Simulation summary

Crystal, Space group, Case, Method, Remark, Result
BN, "F-43m, #216", "migration of the vanadium interstitial, path: the lowest for long-range travel, charge +2", r2SCAN meta-GGA, a change of spin could lower the barrier; not checked against measurements, migration barrier E_m 2.17 eV
Al(acac)(CH3)2 adsorbed on Al/Cu-terminated θ-CuAl2(101), -, acac: acetylacetonate, r2SCAN+rVV10//rev-vdW-DF2, the same calculation in rev-vdW-DF2 missed its lab check on binding energies, free energy of adsorption with harmonic vibrational contributions at 200 °C and 10 Pa 0.24 eV; free energy of adsorption with harmonic vibrational contributions at 300 °C and 10 Pa 0.56 eV; free energy of adsorption with harmonic vibrational contributions at 400 °C and 10 Pa 0.88 eV
MoC, P-6m2, "Sn migration by the vacancy mechanism, on Mo's site, paired with a vacancy of Mo", PBEsol on r2SCAN geometries, the same calculation in r2SCAN missed its lab check, diffusion activation energy at constant vacancy concentration 2.80 eV
P vacancy near the interface of Al2O3 on InP(001) with In surface termination, -, "2.0 Å into the InP from interface 1, the upper cation-terminated (001) face of InP against Al2O3, at a site bonded to 4 In", HSE06 hybrid DFT, one site in one model; includes a wider rearrangement of the stack; a charge may be bound only by the small cell; this method missed its lab check, U_eff (q = +1) 1.80 eV
bilayer of H-WSeTe (Se-W-Te from the bottom) on H-WSeTe (Te-W-Se from the bottom) in AbA AbA stacking, -, "sites lettered from the bottom, anions in capitals", r2SCAN+rVV10, not checked against measurements, energy measured from that of the AbA BcB registry 81.89 meV per unit cell; vertical distance between the nearest atomic planes of adjacent layers 3.855 Å
third transition state in the aqueous cleavage of the Si-N bond of Si(NHSiH3)2F-NHSiH3 (a cluster model of silicon nitride) by water (helped by acetic acid), -, "3 further explicit waters, etchant at 1 mol/L, associative path; at this point: H transfer", ωB97M-V/SMD//B3LYP-D4, -, Wiberg bond index of the Si–N bond to the leaving group 0.51; q_IAO(central Si) 1.79 e; IAO charge q(N) of the leaving atom -0.96 e
amorphous SiO2 (4.1 F nm⁻²), -, "ligand transfer F* + SnCl4 → Cl* + SnFCl3, which hands Cl to a top Si atom (originally bonded to 3 O and 1 F), 1.45 nm² cell", r2SCAN+rVV10, "one patch of a glass that a learned potential made; the surface is metastable, as it has a lower form", length of the newly formed Cl-Si bond in the product 2.01 Å
"SiH(GeH3)2-GeH3 + NH4⁺/F⁻ (aqueous Si–Ge cleavage, SiGe cluster model)", -, "3 further explicit waters, etchant at 1 mol/L, its parts already together, associative path", PBE0-D3(BJ)/SMD//B3LYP-D4, "this method missed its lab check; no saddle was found, so a constrained structure stands in for it", Gibbs free energy of TS2 (Si–Ge bond cleavage) relative to the separated reactants at 25 °C 99.1 kJ/mol
intermediate in the aqueous oxidation of the Si-Si bond of Si(SiH3)3-SiH3 (a cluster model of silicon) by H2O2 with NH3, -, "3 further explicit waters, etchant at 1 mol/L, its parts already together, multistep oxidation; at this point: with the bond whole", ωB97M-V/SMD//B3LYP-D4, -, Wiberg bond order (WBO) of the silicon–silicon bond to the leaving group 0.94; q_IAO(central Si) -0.20 e; IAO charge q(Si) of the leaving atom 0.54 e
amorphous In-Ga oxide (In:Ga = 2:1), -, "In atom (bonded to 6 O; 2.75 Å from the defect) at an O vacancy (charge +2; the missing O was bonded to 4 In; nearest metals In at 1.8 Å, In at 2.3 Å, In at 2.5 Å, In at 2.8 Å and Ga at 3.5 Å)", r2SCAN meta-GGA, "such values missed their lab check, which had only other elements; a learned potential made the glass; includes a lasting rearrangement of the glass", ¹¹⁵In quadrupolar coupling constant C_Q 145 MHz; EFG asymmetry parameter η 0.63
gas-phase ion-pair formation e⁻ + Co(CO)2(NO)(py) → Co(CO)(NO)(py)⁻ + CO⁺ + e⁻, -, py: pyridine, B2GP-PLYP-D3(BJ)//ωB97X-D3(BJ), not checked against measurements; the double hybrid and the other functionals disagree, thermodynamic threshold (T = 0 K) 15.33 eV
solid Fe(C8H13SeSi)(C5H5) (C8H13SeSi has SMILES C[Si](C)(C)[Se]c1ccc[cH-]1), -, "molecular crystal, space group Pnma, 4 formula units per primitive cell", r2SCAN-D4//rev-vdW-DF2, the same calculation in rev-vdW-DF2 missed its lab check on differences between like compounds, static sublimation energy without vibrational contributions 100.7 kJ/mol; ΔH_sub(298 K) 95.6 kJ/mol; D4 vdW part of the vibrationless sublimation energy 67.7 kJ/mol
a-InGaZnO4 surface at a coverage of 6.9 OH/nm², -, "band of the Ga-O stretch of OH bonded to Ga (the higher in wavenumber of 2 such; one mode per cell) at the reacting site before the step O-H* + O-ZnEt* → (O)2Zn* + C2H6 (earlier: ZnEt2 binds at O-H and loses Et as C2H6), 1.2 nm² cell", GGA-PBEsol, "one small patch, and a learned potential made the glass", ⟨d⟩ of the stretching bonds 1.784 Å
BiSbTe3, "P2/m, #10", "Ag(Sb) center, an ordered alloy", HSE06 hybrid DFT, a further charge may be stable; this method missed its lab check, highest stable charge q 0.00 e; lowest stable net charge -2 e
ordered Hf0.5Zr0.5O2, "Pc, #7", "W(Hf) center, polar orthorhombic phase, Hf and Zr in alternate (001) planes, charge 0, spin 1, about C1 symmetry", PBEsol on HSE06 geometries, -, N↑ − N↓ summed over all Hf atoms 0.05 electrons; N↑ − N↓ summed over all O atoms 0.47 electrons; N↑ − N↓ summed over all W atoms 1.38 electrons; N↑ − N↓ summed over all Zr atoms 0.10 electrons
H_i in a-Ga-Zn-O (Ga:Zn = 2:1), -, 168-atom sample no. 1, HSE06 + transition-state theory with r2SCAN prefactors, "a learned potential made the glass; the activation energy is too high, to judge by measurements", "log₁₀ D_eff (cm² s⁻¹) at 100 °C, accounting for trapping in charge state -1, with the Fermi level at the conduction-band minimum -16.1"
gaseous MoF5(SMe), -, name: pentafluoro(methanethiolato)molybdenum, PBE0-D3(BJ)//ωB97X-D3(BJ), not checked against measurements; the ion is at best metastable, adiabatic ionization energy 9.52 eV
reaction of H3PO4 with InCl2(H2O)–OIn(OH)2(H2O) (model compound for In2O3) that cleaves the In–O linkage in aqueous solution, -, "3 further explicit waters, etchant at 1 mol/L, a path on which the metal first binds the new group", PBE0-D3(BJ)/SMD//B3LYP-D4, "this method missed its lab check; the metal has fewer neighbors than in many solids, so may react far more easily than its film; the metal may hold too few waters; ωB97M-V's barriers on metals are below measured ones; forms with a further bridge, which can be much lower, were left out", Gibbs free energy barrier at 25 °C (largest rise from the reactants or any preceding minimum) 23.3 kJ/mol; common logarithm of the transition-state theory (TST) rate per bond per second in 1 molar etchant at 25 °C 8.7
the gas-phase protolysis WCl5 + H2O2 → W(OOH)Cl4 + HCl, -, -, PW6B95-D3(BJ)//ωB97X-D3(BJ), the same calculation in ωB97M-V missed its lab check on activation energies; strong spin-orbit coupling is left out, ΔH‡(298 K) relative to separated reactants on the doublet surface 11.5 kJ/mol
Sn solute at the fcc Rh Σ5 (001) twist boundary, -, 1.38 solute atoms per nm², GGA-PBEsol, the same calculation in r2SCAN missed its lab check, "min. E_seg, E(most stable segregation site) − E(most stable site in bulk Rh) -0.61 eV"
w-AlN, -, "(V(N)–Ge(Al)) defect complex, net spin 0 μB at charge -2 and 1 μB at charge -3", HSE06 + one-dimensional multiphonon theory, "such values missed their lab check badly, and real capture can be far faster", "direct nonradiative multiphonon electron capture cross section at T = 300 K, initial charge state -2 6.9e-20 cm²; direct nonradiative multiphonon electron capture cross section at T = 150 K, initial charge state -2 5.2e-21 cm²; direct nonradiative multiphonon electron capture cross section at T = 450 K, initial charge state -2 2.1e-19 cm²; direct multiphonon rate coefficient for electron capture at T = 300 K into the defect with initial charge q = -2 1.5e-12 cm³/s; E_σ for electron capture near 300 K, initial charge state q = -2 0.08 eV"
short-circuited capacitor of tetragonal P4mm KNbO3(001) with VN(001) electrodes, -, "16 cation planes thick, ending in NbO2 below and KO above, rock-salt VN strained to fit the film, started as one domain, polarized away from the top interface", spin-polarized r2SCAN+rVV10 on geometries relaxed without spin, "the same calculation in HSE06 missed its lab check; sensitive to the k-mesh; carriers spilled into the film in r2SCAN+rVV10, so barriers and fields reflect a pinned band edge, not the interface", φ_Bn at the interface where P points from the electrode into the film -0.48 eV; Schottky barrier for electrons Φ_Bn (P toward the contact) -0.27 eV; hole Schottky barrier height with polarization pointing away from the interface 2.46 eV; E_F − E_V at the interface that the polarisation points towards 2.26 eV
Al3Y, P63/mmc, interstitial C next to a vacancy of Y, GGA-PBEsol, not checked against measurements; probably only metastable against splitting into two defects, "formation energy above that of the most favorable C site, at the Al-rich extreme where the formation energy of a native defect falls to zero 1.44 eV; formation energy above that of the most favorable C site, at the Y-rich extreme where the formation energy of a native defect falls to zero 4.49 eV; ΔE_f relative to the most stable C site (midpoint chemical potentials) 2.96 eV"
amorphous indium gallium zinc oxide with an atomic ratio of In:Ga:Zn = 1:3:6, -, "In atom (bonded to 5 O; 3.49 Å from the defect) at interstitial H (charge -1; as H on metal; nearest metals Zn at 1.7 Å, Zn at 1.7 Å, Ga at 2.9 Å, Zn at 3.1 Å and Ga at 3.4 Å)", r2SCAN meta-GGA, "such values missed their lab check, which had only other elements; a learned potential made the glass; usually not the lowest form at this charge", ¹¹⁵In quadrupolar coupling constant C_Q -153 MHz; EFG asymmetry parameter η 0.43